Calculated properties

Task: estimate the harmonic transition-state theory on r²SCAN+rVV10//rev-vdW-DF2 result for the surface step CH₃CH* + O* → CH₃C* + OH* on the (110) face of molybdenum (remark: the same calculation in rev-vdW-DF2 missed its lab check on barriers).
Answer: log10 of the forward rate constant in s⁻¹ at 200 °C, per site at unit coverages 1.7, log10 of the forward rate constant in s⁻¹ at 300 °C, per site at unit coverages 3.7, log10 of the forward rate constant in s⁻¹ at 400 °C, per site at unit coverages 5.1 and log10(k_rev/s⁻¹) at 300 °C, per site at unit coverages 6.0

Q: What does harmonic transition-state theory on optB88-vdW//rev-vdW-DF2 give for Si(CH₃)₂(OC(CF₃)(CHC(CF₃)(O)))* → Si(CH₃)(OC(CF₃)(CHC(CF₃)(O)))* + CH₃* on the Ru(0001) surface (remark: the same calculation in rev-vdW-DF2 missed its lab check on barriers)?
A: The 200 °C forward rate constant, log10(k/s⁻¹) is 9.6, the 300 °C forward rate constant, log10(k/s⁻¹) is 10.2, the 400 °C forward rate constant, log10(k/s⁻¹) is 10.6 and the log10(k_rev/s⁻¹) at 300 °C, per site at unit coverages is 6.3.